According to HSE06, orthorhombic C1 F1 La1 N2 (space group #63) (remark: doubtful: it includes the strain energy of another functional's geometry) has a ΔHf of -1.8 eV per atom.
According to PBEsol, triclinic Al1 Be1 Ga1 Se1 Te3 (space group #1) has a ΔHf of -0.4 eV per atom.
At the SCAN+rVV10 level, monoclinic Cs1 K1 O2 (space group #15) shows a ΔHf of -1.2 eV per atom.
According to vdW-DF-cx, orthorhombic Ni1 Pd1 Pt2 V2 (space group #25) has a ΔHf of -0.4 eV per atom.
At the MS0 level, Zr3SiO8 (space group I-42m) shows a ΔHf of -3.5 eV per atom.
At the HSE06 level, tetragonal Mo1 Zr4 (space group #87) (remark: doubtful: it includes the strain energy of another functional's geometry) shows a ΔHf of 0.0 eV per atom.
At the PET-MAD-S 1.6 (machine-learned potential) level, cubic Cd1 H6 Ir1 K1 (space group #216) shows a ΔHf of -0.2 eV per atom.
According to r2SCAN, monoclinic Al1 As3 B2 In1 P1 (space group #8) has a ΔHf of 0.0 eV per atom.